RuBi₂ [Fm3̄m, cubic]
functional: LDA (VWN)
remark: doubtful: it includes the strain energy of another functional's geometry
ΔE (vs. C2/m phase): 84.12 meV per atom

CsCl-type CoFe
functional: RPA@PBEsol
remark: doubtful: it includes the strain energy of another functional's geometry
ΔE (vs. C2/m phase): -352.1 meV per atom

YCuS₂ [Pnma, orthorhombic]
functional: optB86b-vdW
remark: doubtful: it includes the strain energy of another functional's geometry
ΔE (vs. C2/m phase): 5.79 meV per atom

sodium antimony disulfide [P4/mmm, tetragonal]
functional: SevenNet-0 (machine-learned potential)
ΔE (vs. C2/m phase): 96.19 meV per atom

stishovite (silica) [P4₂/mnm, tetragonal]
functional: r2SCAN
ΔE (vs. C2/m phase): -56.46 meV per atom

indium antimonide
functional: OFR2
ΔE (vs. C2/m phase): -285.2 meV per atom

Rh2O3(II)-type gallium oxide
functional: LDA
remark: doubtful: it includes the strain energy of another functional's geometry
ΔE (vs. C2/m phase): 48.12 meV per atom

Cs3RhF6 [R-3]
functional: r2SCAN
ΔE (vs. C2/m phase): 0.24 meV per atom

α-oxygen (O), input structure in space group C2/c
functional: RPA@r²SCAN
remark: doubtful: the result may have an error that comes from the set-up or the analysis
ΔE (vs. C2/m phase): -10.98 meV per atom

SbSe2 [C2/m], started as C2
functional: LDA
remark: doubtful: it includes the strain energy of another functional's geometry
ΔE (vs. C2/m phase): 0.06 meV per atom

AlMo [R3̄m, rhombohedral]
functional: EAM (force field)
remark: doubtful: it relaxed to a cell whose proportions differ from the given one's by over 8%
ΔE (vs. C2/m phase): -59.37 meV per atom

rhombohedral BaBiO3 [R-3]
functional: PBEsol
ΔE (vs. C2/m phase): 1.70 meV per atom

C [Ia-3]
functional: LDA
remark: doubtful: it includes the strain energy of another functional's geometry
ΔE (vs. C2/m phase): 529.1 meV per atom

1T-niobium ditelluride
functional: optB88-vdW
remark: doubtful: it includes the strain energy of another functional's geometry
ΔE (vs. C2/m phase): 36.33 meV per atom

CuS [F-43m]
functional: TM
remark: doubtful
ΔE (vs. C2/m phase): 14.81 meV per atom

CuAsSe₄ [I4₁md, tetragonal]
functional: AM05
remark: doubtful: it includes the strain energy of another functional's geometry
ΔE (vs. C2/m phase): 195.3 meV per atom

Ti5Ir [P4/mmm]
functional: MS-B86bl
remark: doubtful: it includes the strain energy of another functional's geometry
ΔE (vs. C2/m phase): 28.16 meV per atom

copper(I) telluride [P4/nmm, tetragonal]
functional: LDA
remark: doubtful: it includes the strain energy of another functional's geometry
ΔE (vs. C2/m phase): 86.41 meV per atom

FePdNi [P6̄m2, hexagonal]
functional: r2SCAN
ΔE (vs. C2/m phase): 65.88 meV per atom
Hill-averaged Poisson ratio: 0.325
longitudinal acoustic velocity (polycrystalline average): 5.450 km s⁻¹
aggregate shear-wave velocity V_S: 2.774 km s⁻¹
Debye temperature from elastic wave velocities: 396.9 K

AsSb [Fm3̄m, cubic]
functional: LDA
remark: doubtful: it includes the strain energy of another functional's geometry
ΔE (vs. C2/m phase): 17.09 meV per atom

Ba5Mg [P-62m]
functional: PET-OMat-S (machine-learned potential)
ΔE (vs. C2/m phase): 61.24 meV per atom

SrP [Fm3̄m, cubic]
functional: r²SCAN+D4
remark: doubtful: it includes the strain energy of another functional's geometry
ΔE (vs. C2/m phase): 249.1 meV per atom

tungsten diarsenide [Cmc2₁, orthorhombic]
functional: RPA@r²SCAN
ΔE (vs. C2/m phase): 51.57 meV per atom

silicon disulfide [Pa3̄, cubic]
functional: mBEEF
remark: doubtful: it includes the strain energy of another functional's geometry
ΔE (vs. C2/m phase): 354.5 meV per atom